HSE06 predicts that a substitutional iridium impurity in Si (charge 0, spin 1/2, about C3v symmetry, nucleus: Si with 1 Ir at 2.31 Å and 3 Si at 2.35 to 2.39 Å, 2.31 Å from the atom with the most spin, mean of 3 alike) has a net spin on the atom (in its Voronoi cell) of 0.048 electrons, a net p spin on the atom (in its PAW sphere) of 0.004 electrons and a net d spin on the atom (in its PAW sphere) of 0.007 electrons.

r2SCAN on HSE06 geometries gives interstitial O next to interstitial O in 4H-SiC (space group P63mc) (4H polytype, charge -1, spin 1/2, about C1 symmetry, nucleus: Si with 4 C at 1.86 to 1.90 Å, 1.86 Å from the atom with the most spin) (remark: this charge is never the stable one) a net spin on the atom (in its Voronoi cell) of 0.010 electrons.